Computed values

CeBaN2 (R-3m)
functional: r²SCAN
theoretical bandgap: 0.5 eV

Al2RuZr6 (P-62m), (21-30)-oriented surface
functional: r²SCAN
surface energy per unit area: 1.8 J m-2